DFT results

crystal  space group  case  theory  remark  result
Ba3Ag2Sn2  C2/m, #12  (010) surface, film thickness 12.4 Å  AM05  -  density of states within about 0.2 eV of the Fermi level 0.519 states/eV per atom
Hf4Pd  I4/mmm, #139  (110) surface, film thickness 9.0 Å  MVS  -  density of states within about 0.2 eV of the Fermi level 0.765 states/eV per atom
Hf4SbAsP2  P-6m2, #187  (11-20) surface, film thickness 3.7 Å  DFT-PBEsol  -  density of states within about 0.2 eV of the Fermi level 0.532 states/eV per atom
ordered PtSe1.5Te0.5  Pm, #6  freestanding sheet, 3L  r²SCAN+D3(BJ)+SOC  -  density of states within about 0.2 eV of the Fermi level 0.185 states/eV per atom
hexagonal C40 TiSi2  -  -  DFT (r2SCAN)  -  density of states within about 0.2 eV of the Fermi level 0.390 states/eV per atom
TiNiAl2  P4/mmm  (110) surface, 6.0 Å film  DFT (LDA)  -  density of states within about 0.2 eV of the Fermi level 0.971 states/eV per atom
Co3Ni  P63/mmc  (10-10) surface, 8.5 Å film  HISS  doubtful: the cells may be in different spin or electronic states, so their differences needn't come from the stated change  density of states within about 0.2 eV of the Fermi level 0.152 states/eV per atom; spin polarisation near the Fermi level 36.59 %; largest spin moment on one atom 2.155 μB
Ti8In  I4/mmm, #139  (001) surface, film thickness 5.9 Å  DFT (r2SCAN)  -  density of states within about 0.2 eV of the Fermi level 1.111 states/eV per atom
Ta4Ga2N  Pbam, #55  (100) surface, film thickness 3.6 Å  r²SCAN+SOC  -  density of states within about 0.2 eV of the Fermi level 1.075 states/eV per atom
YPtGa4  Cmcm, #63  (110) surface, film thickness 12.2 Å  GAM  -  density of states within about 0.2 eV of the Fermi level 0.397 states/eV per atom
MgYAuCu  -  slab model of the (110) surface, thickness ≈ 7 Å, Li substituted for the outermost Au  DFT (r2SCAN)  doubtful  density of states within about 0.2 eV of the Fermi level 0.662 states/eV per atom
WPd8  I4/mmm  -  DFT-PBEsol  -  density of states within about 0.2 eV of the Fermi level 0.792 states/eV per atom
Li2UN2  P-3m1  (11-20) surface, 8.6 Å film  DFT (LDA)  -  density of states within about 0.2 eV of the Fermi level 1.069 states/eV per atom; spin polarisation near the Fermi level 47.71 %; largest spin moment on one atom 1.435 μB
LaCu2P2  P4/nmm, #129  -  r²SCAN+SOC  -  density of states within about 0.2 eV of the Fermi level 0.169 states/eV per atom
Ba2Ag  -  slab model of the (100) surface, thickness ≈ 12 Å, Zn substituted for the outermost Ag  hybrid DFT (HSE06)  -  density of states within about 0.2 eV of the Fermi level 0.977 states/eV per atom
CaY3Bi4  P2/c, #13  (110) surface, film thickness 11.2 Å  HSEsol  doubtful  density of states within about 0.2 eV of the Fermi level 0.493 states/eV per atom
Zr4PdAu  P4/mmm, #123  -  DFT-PBEsol  -  density of states within about 0.2 eV of the Fermi level 0.535 states/eV per atom; shear modulus (Hill average) 49.18 GPa; Young's modulus (Hill average) 131.4 GPa; elastic constant C11 205.1 GPa; elastic constant C12 85.73 GPa; elastic constant C13 117.7 GPa
Cu3In  I4/mmm  -  DFT (r2SCAN)  -  density of states within about 0.2 eV of the Fermi level 0.264 states/eV per atom; mean Fermi velocity 12.87 10⁵ m/s
BaAu5  P6/mmm, #191  (10-10) surface, film thickness 16.0 Å  rev-vdW-DF2  -  density of states within about 0.2 eV of the Fermi level 0.381 states/eV per atom
Ca5Au4Ge  P4/mmm, #123  (110) surface, film thickness 7.5 Å  r²SCAN+SOC  -  density of states within about 0.2 eV of the Fermi level 0.504 states/eV per atom
AgFeO2  C2/c, #15  -  DFT-PBEsol  -  density of states within about 0.2 eV of the Fermi level 0.745 states/eV per atom; spin polarisation near the Fermi level -87.61 %; largest spin moment on one atom 0.977 μB
FeCo5Zn2  I4/mmm, #139  -  DFT (r2SCAN)  -  density of states within about 0.2 eV of the Fermi level 0.528 states/eV per atom; spin polarisation near the Fermi level -43.84 %; largest spin moment on one atom 2.867 μB
FeCoSi  P-62m, #189  (10-10) surface, film thickness 5.1 Å  DFT (r2SCAN)  -  density of states within about 0.2 eV of the Fermi level 0.808 states/eV per atom; spin polarisation near the Fermi level -50.80 %; largest spin moment on one atom 2.882 μB
FePtNi  C2, #5  (001) surface, film thickness 10.6 Å  DFT-PBEsol  -  density of states within about 0.2 eV of the Fermi level 0.976 states/eV per atom; spin polarisation near the Fermi level -49.26 %; largest spin moment on one atom 3.026 μB
Fe4Rh5Zn  P4/mmm, #123  (110) surface, film thickness 8.4 Å  hybrid DFT (HSE06)  -  density of states within about 0.2 eV of the Fermi level 0.266 states/eV per atom; spin polarisation near the Fermi level -38.14 %; largest spin moment on one atom 3.692 μB
epsilon1-Cu3Ge  Pmmn  (001) surface, 4.5 Å film  vdW-DF3-opt1  doubtful  density of states within about 0.2 eV of the Fermi level 0.351 states/eV per atom
MgZr3Pt2PdAl2  Amm2  (110) surface, 5.2 Å film  optPBE-vdW  -  density of states within about 0.2 eV of the Fermi level 0.850 states/eV per atom
MoPt2Si2Ge  -  slab model of the (010) surface, roughly 9 angstroms thick, using the ordered phase's crystallographic axes  hybrid DFT (HSE06)  -  density of states within about 0.2 eV of the Fermi level 0.360 states/eV per atom
HfAu5  C2/m, #12  -  BLYP  -  density of states within about 0.2 eV of the Fermi level 0.431 states/eV per atom
PdNi2InSb  P3m1, #156  (11-20) surface, film thickness 4.2 Å  DFT-PBEsol  doubtful  density of states within about 0.2 eV of the Fermi level 0.815 states/eV per atom
BaRuIrGe2  I-4m2, #119  -  vdW-DF2  -  density of states within about 0.2 eV of the Fermi level 0.409 states/eV per atom
HfTiBi  Pnma  (100) surface, 10.9 Å film  hybrid DFT (HSE06)  -  density of states within about 0.2 eV of the Fermi level 0.540 states/eV per atom